Simulation summary

We ran HSE06+D3(BJ) on NbSnS4 (space group #10) and found that its formation enthalpy is -0.82 eV/atom. When Sc4NO3 (space group #221) is calculated with RPA@r2SCAN, the formation enthalpy is -2.86 eV/atom. We ran HSE on TlPtAsO6 (space group #149) (remark: doubtful: it includes the strain energy of another functional's geometry) and found that its formation enthalpy is -0.89 eV/atom. We ran rev-vdW-DF2 on Ga4TeS3 (space group C2/m) (P1 order with 50% unlike pairs) and found that its formation enthalpy is -0.61 eV/atom. We ran SOGGA on Ag2GeS3 (space group Cm) (remark: doubtful: it includes the strain energy of another functional's geometry) and found that its formation enthalpy is -0.09 eV/atom. When Ag2GeS3 (Cmc21) is measured, the formation enthalpy is -198 kJ/mol (298 K, EMF). When Ag2Cu4Pt (space group #44) is calculated with SOGGA, the formation enthalpy is 0.04 eV/atom. We ran GGA-PBEsol on TiCoNiAl (space group #93) and found that its formation enthalpy is -0.53 eV/atom. We ran AM05 on Ca2SnSe4 (space group #65) (remark: doubtful: it includes the strain energy of another functional's geometry) and found that its formation enthalpy is -1.27 eV/atom.